Simulation summary

DD-PBE0 on HSE06 geometries run on sinoite (N₂OSi₂), substitutional chromium on the silicon site (Cr_Si), spin-1 center in the 0 charge state, symmetry close to C1 finished: net unpaired spin on all chromium atoms combined = 1.92 electrons, net unpaired spin on all nitrogen atoms combined = 0.01 electrons, net unpaired spin on all oxygen atoms combined = 0.02 electrons, net unpaired spin on all silicon atoms combined = 0.05 electrons
DD-PBE0 on HSE06 geometries run on rutile TiO2 in P42/mnm, Cr on Ti's site, charge 0, spin 1, about C2 symmetry finished: net unpaired spin on all chromium atoms combined = 1.97 electrons, net unpaired spin on all oxygen atoms combined = -0.06 electrons, net unpaired spin on all titanium atoms combined = 0.09 electrons